Computed values

At the r²SCAN-D4/SMD//B3LYP-D4 level, the aqueous cleavage of the Ti-N bond of Ti(OH)3-NHTi(OH)3 (a cluster model of the oxidised surface of a nitride of Ti) by two HF (reactants plus 3 explicit H2O, preformed etchant complex conc. 1 M, incoming group attaches to the metal first) (remark: this method missed its lab check; includes the metal's uptake of water; the metal may hold too few waters; forms with a further bridge, which can be much lower, were left out) shows a free energy of the pre-reaction complex with respect to the isolated reactants at 25 °C of -54.5 kJ/mol, a ΔG of the second intermediate vs. separated reactants (bond intact, new ligand other than H2O on the metal, 25 °C) of -111.6 kJ/mol and a free energy of the third transition state (Ti-N bond breaking) with respect to the isolated reactants at 25 °C of -79.8 kJ/mol.